PBEsol predicts that the band of the wag of BH2 bonded to two Ge (one mode per cell) at the reacting site after the step B2H6(g) → BH3* + BH3(g) (at the two atoms of one dimer (bare Ge and bare Ge)) on otherwise H-covered Si(001)-2×1, with its top layer of Ge (simulation cell of 2.4 nm²) (remark: the product may have lower forms) has a wave number (harmonic) of 712 cm⁻¹.